Calculated properties

La2Ni2SiP in #187; r²SCAN; electronic DOS in a window of about ±0.2 eV centered on the Fermi energy: 0.573 states/eV per atom; isotropically averaged Drude plasma energy: 2.956 eV; Drude ħω_p (ab-plane component): 3.591 eV; direction-averaged ρλ: 26.57 10⁻¹⁶ Ω m²; in-plane ρλ product: 18.06 10⁻¹⁶ Ω m²
SrCuSi in #187; GGA-PBEsol; electronic DOS in a window of about ±0.2 eV centered on the Fermi energy: 0.569 states/eV per atom; average Fermi velocity: 5.082 10⁵ m/s; isotropically averaged Drude plasma energy: 4.911 eV; Drude ħω_p (ab-plane component): 5.883 eV; bare c-axis plasma frequency ω_p,c: 1.773 eV; direction-averaged ρλ: 14.04 10⁻¹⁶ Ω m²
Mg2LaAg in #216; GGA-PBEsol; electronic DOS in a window of about ±0.2 eV centered on the Fermi energy: 0.514 states/eV per atom; average Fermi velocity: 3.487 10⁵ m/s; G_Hill: 21.10 GPa; modulus of elasticity (Hill average): 55.61 GPa; second-order elastic constant C11: 70.81 GPa; second-order elastic constant C12: 40.82 GPa
Sc3Ti3In2 in #38; DFT-LDA; electronic DOS in a window of about ±0.2 eV centered on the Fermi energy: 1.672 states/eV per atom; max. atomic spin moment m_s: 0.000 μ_B